Simulation summary

| crystal | space group | system | theory | remark | result |
|---|---|---|---|---|---|
| Cd2AgAl | F-43m | - | GGA-PBE | doubtful | Fermi velocity averaged over the Fermi surface 12.44 10⁵ m/s |
| Fe6PtCo | P4/mmm | -1.5% (110) biaxial strain | GGA-PBEsol | - | unit-cell parameter a 4.054 Å; cell parameter along the c axis 5.672 Å; theoretical density 10.50 g/cm^3; average nearest-neighbor distance ⟨dNN⟩ 2.453 Å; shortest bond length from Co to its first coordination sphere 2.431 Å; longest Co–X distance (X = first-shell neighbor) 2.431 Å |